Task: estimate the HSE06 result for a technetium substitutional in diamond cubic Si (Fd-3m, cubic) (charge 0, spin 1/2, about D2d symmetry, nucleus: Si with 4 Si at 2.36 Å, 5.93 Å from the atom with the most spin, mean of 4 alike).
Answer: net unpaired spin inside the atomic Voronoi polyhedron 0.003 electrons and local p-channel spin population (PAW-sphere projection) 0.001 electrons

Task: estimate the r²SCAN on HSE06 geometries result for O on C's site next to a vacancy of C in 3C-SiC (F-43m) (3C polytype, charge +1, spin 1/2, about Cs symmetry, nucleus: C with 4 Si at 1.87 to 1.90 Å, 1.87 Å from the atom with the most spin, mean of 2 alike).
Answer: net unpaired spin inside the atomic Voronoi polyhedron 0.057 electrons